Calculated properties

TASK on r2SCAN geometries run on Zn-site-doped ZnO (P63mc, [Re]/([Re]+[Zn]) = 2.78%, N_Re = 1.2×10²¹ cm⁻³), periodic charge-neutral dopants, lattice of the undoped crystal from r2SCAN, site point group 1, no spin-orbit coupling (remark: not checked against measurements; another form is close in energy, and other methods may prefer it) finished: calculated mean energy of the second-lowest majority-spin Re d level in the gap above the valence band edge = 1.18 eV, calculated bottom of the second-lowest majority-spin Re d level in the gap (above the valence band edge) = 0.78 eV, calculated top of the second-lowest majority-spin Re d level in the gap (above the valence band edge) = 1.33 eV, filling of the second-lowest in-gap Re d level (majority spin) = 100 %, share on Re of the second-lowest majority-spin Re d level in the gap = 55 %